{"compound": "La₂MgMnO₆", "space_group": "R3̄", "system": "gap: HSE06, wavelength: 193, thickness: 500", "method": "r²SCAN+U with independent particles and HSE06's gap", "absorption coefficient at 193 nm [per μm]": 45.10, "photovoltaic efficiency limit for an absorber thickness of 500 nm [%]": 0.0, "high-frequency dielectric constant ε∞ in the independent-particle approximation": 4.79, "constringence": 25.0}